First-principles data

Formula  Symmetry  System  Functional  Remark  K0 [GPa]  measured
rhombohedral InBiTeSe  R-3m, rhombohedral  m/n superlattice, m = 2, n = 2  r2SCAN meta-GGA  -  35  -
hexagonal Mg2LaSmCu4  P-6m2, hexagonal  m/n superlattice, m = 1, n = 1  SevenNet-0 (machine-learned potential)  -  63  -
tetragonal Hf4Ni  I4/mmm, tetragonal  -  PET-OMat-S (machine-learned potential)  -  106  -
triclinic Cr2Ir2CoNi  P-1, triclinic  m/n superlattice, m = 2, n = 2  MACE-MPA-0 (machine-learned potential)  -  247  -
hexagonal TiAlB4  P6/mmm, hexagonal  m/n superlattice, m = 1, n = 1  PET-MAD-S 1.6 (machine-learned potential)  -  197  -
orthorhombic NiPtGe4  P2_12_12, orthorhombic  m/n superlattice, m = 2, n = 2  SevenNet-0 (machine-learned potential)  doubtful: it relaxed to a cell whose proportions differ from the given one's by over 8%  100  -
cubic monocalcium silicate perovskite  Pm-3m, cubic  -  AFQMC  -  247  bulk modulus = 246 GPa (perovskite, 298 K, extrapolated to zero pressure (unquenchable phase), K0' fixed at 4, XRD compression)
orthorhombic ordered TaMo1.5W1.5  Pmmm, orthorhombic  m/n superlattice, m = 1, n = 1  PET-OMAD-S (machine-learned potential)  -  254  -